r2SCAN run on GaNiU (P-62m, hexagonal) finished: formation enthalpy = -0.41 eV atom⁻¹
r2SCAN run on NiP4Si (P2/m, monoclinic) finished: formation enthalpy = -0.25 eV atom⁻¹
PBE run on YSbTe (P4/nmm) finished: formation enthalpy = -1.12 eV atom⁻¹
vdW-DF-cx run on Ba2I6Sr (P-3, trigonal) finished: formation enthalpy = -1.82 eV atom⁻¹
r2SCAN run on O4PSc (P6422, hexagonal) finished: formation enthalpy = -3.06 eV atom⁻¹
r2SCAN run on PaTc2Th2 (R-3, rhombohedral) finished: formation enthalpy = -0.19 eV atom⁻¹
r²SCAN+D4 run on BrCl2I (Aem2, orthorhombic) finished: formation enthalpy = -0.13 eV atom⁻¹
r2SCAN run on AlCuF6K (P4mm, tetragonal) finished: formation enthalpy = -3.01 eV atom⁻¹
r²SCAN+rVV10 run on CdPbSe2 (Pnma, orthorhombic) finished: formation enthalpy = -0.64 eV atom⁻¹
HSE06+D3 run on I2Mg (I-42d, tetragonal) finished: formation enthalpy = -1.11 eV atom⁻¹; vs lab value: I2Mg (P-3m1): formation enthalpy -86 kcal/mol (298 K)
r2SCAN run on F3LiO2Tl2 (P-3m1, trigonal) finished: formation enthalpy = -1.55 eV atom⁻¹
r2SCAN run on F3Mn (P6322, hexagonal) finished: formation enthalpy = -2.81 eV atom⁻¹; vs lab value: F3Mn (C2/c): formation enthalpy -1071 kJ/mol (298.15 K)
r2SCAN run on Y3Ir2 (P4/mbm) finished: formation enthalpy = -0.76 eV atom⁻¹
r²SCAN+U run on AuF3Fe2 (Fmm2, orthorhombic) finished: formation enthalpy = -1.48 eV atom⁻¹
r2SCAN run on BeRbS4V (I-4, tetragonal) finished: formation enthalpy = -1.17 eV atom⁻¹
r2SCAN run on Ti4Co2AgIn4 (P2/m) finished: formation enthalpy = -0.25 eV atom⁻¹
r2SCAN run on As4Co4EuSr (Cmmm, orthorhombic) finished: formation enthalpy = -0.63 eV atom⁻¹
r²SCAN+rVV10 run on Cl2La2Sn (R-3m, rhombohedral) finished: formation enthalpy = -1.91 eV atom⁻¹
r2SCAN run on BeCeN2 (Cmcm, orthorhombic) finished: formation enthalpy = -1.42 eV atom⁻¹
r2SCAN run on FeMnO3 (R-3, rhombohedral) finished: formation enthalpy = -1.87 eV atom⁻¹
PBE run on KVP2S7 (C2) finished: formation enthalpy = -0.60 eV atom⁻¹
r2SCAN run on CaO (I4/mcm, tetragonal) finished: formation enthalpy = -3.05 eV atom⁻¹; vs lab value: CaO (NaCl structure, Fm-3m): formation enthalpy -152 kcal/mol
r²SCAN+rVV10 run on Pd3Rb2Se4 (Fmmm, orthorhombic) finished: formation enthalpy = -0.81 eV atom⁻¹
HSE06 run on Mg2N2Zn (C2/c, monoclinic) finished: formation enthalpy = -0.47 eV atom⁻¹
r2SCAN run on orthorhombic perovskite CaCrO3 finished: formation enthalpy = -2.68 eV atom⁻¹
r2SCAN run on B2Co2O5 (C2, monoclinic) finished: formation enthalpy = -1.83 eV atom⁻¹
r2SCAN run on IrK2MnO6 (Fm-3m, cubic) finished: formation enthalpy = -1.40 eV atom⁻¹
r²SCAN+rVV10 run on Bi2K2MgSr (Pmc21, orthorhombic) finished: formation enthalpy = -0.75 eV atom⁻¹
r2SCAN run on GdOs3BeB (P63/mmc) finished: formation enthalpy = -0.19 eV atom⁻¹
r²SCAN+U+rVV10 run on Cl5Mn4N (I-4, tetragonal) finished: formation enthalpy = -1.18 eV atom⁻¹
r²SCAN+U run on AgF7V (P21/m, monoclinic) finished: formation enthalpy = -2.30 eV atom⁻¹
r2SCAN run on Ce3N7V2 (I4/mmm, tetragonal) finished: formation enthalpy = -1.40 eV atom⁻¹